compound; symmetry; case; functional; remark; result
hexagonal GaOs3Zr2; P63/mmc; (0001) slab, slab: large; RPBE; -; "adsorption energy of N by RPBE -0.85 eV; adsorption energy of O by RPBE -1.33 eV; adsorption energy of N less that of O by RPBE 0.47 eV"
hexagonal Mn5Si3; P63/mcm; (0001) slab; RPBE; -; adsorption energy of N by RPBE -0.50 eV
CrB-type CaSi; Cmcm; (010) surface; RPBE; -; adsorption energy of N by RPBE -0.43 eV
monoclinic TaLa3N4; C2/m; (100) slab; RPBE; -; adsorption energy of N by RPBE 0.57 eV
full-Heusler AlFeCo2; -; (110) slab, slab: large; RPBE; -; "adsorption energy of N by RPBE -0.56 eV; adsorption energy of NH by RPBE -0.25 eV; adsorption energy of N less that of NH by RPBE -0.32 eV"
tetragonal Ga4TiHf; I-4m2; (116) slab; RPBE; -; adsorption energy of N by RPBE -1.20 eV
orthorhombic Y3Ge2Si; Cmcm; (010) slab; RPBE; -; adsorption energy of N by RPBE -0.63 eV
hexagonal BiZr; P63/mmc; (10-10) slab; RPBE; -; adsorption energy of N by RPBE -1.58 eV
tetragonal Zn2EuBa2; I4/mmm; (001) slab; RPBE; -; adsorption energy of N by RPBE -0.28 eV
triclinic Ga3Y15TeS11; P1; -; RPBE; −0.36 eV and −0.55 eV on other faces; adsorption energy of N by RPBE -0.24 eV
monoclinic Al4Ir3CoY4; Pm; (101) slab; RPBE; -; adsorption energy of N by RPBE -1.13 eV
cubic Ir3CeB; Pm-3m; (100) slab; RPBE; -; adsorption energy of N by RPBE -0.69 eV
orthorhombic Zn3Ni2Zr; Imm2; (101) slab; RPBE; -; adsorption energy of N by RPBE 0.12 eV
monoclinic Mo15As11; Cm; (101) slab, slab: large; RPBE; -; "adsorption energy of N by RPBE -1.07 eV; adsorption energy of O by RPBE -0.99 eV; adsorption energy of N less that of O by RPBE -0.08 eV"
La2Ni3; Cmcm; (010) surface; RPBE; -; adsorption energy of N by RPBE -0.91 eV
trigonal Zn7CuLi24P4; P3m1; (0001) slab; RPBE; -; adsorption energy of N by RPBE -0.61 eV
hexagonal GaCo3Sc2; P63/mmc; (0001) slab; RPBE; -; adsorption energy of N by RPBE -1.47 eV
trigonal Ir13Co5Mn2; P3m1; (0001) slab, slab: large; RPBE; -; "adsorption energy of N by RPBE -0.49 eV; adsorption energy of O by RPBE 0.59 eV; adsorption energy of N less that of O by RPBE -1.07 eV"
tetragonal CoFe3; P4/mmm; (100) slab; RPBE; -; adsorption energy of N by RPBE -0.82 eV
Ba2La2Bi3; I213; (211) surface; RPBE; -; adsorption energy of N by RPBE -2.04 eV
rhombohedral Ir3La; R-3m; (0001) slab, slab: large; RPBE; -; "adsorption energy of N by RPBE -0.59 eV; adsorption energy of O by RPBE -0.89 eV; adsorption energy of N less that of O by RPBE 0.30 eV"
orthorhombic Mo4ThGe2; Pnnm; (110) slab; RPBE; -; adsorption energy of N by RPBE -1.52 eV
La2Ga2Te; R-3m; (01-15) surface; RPBE; -; adsorption energy of N by RPBE -1.01 eV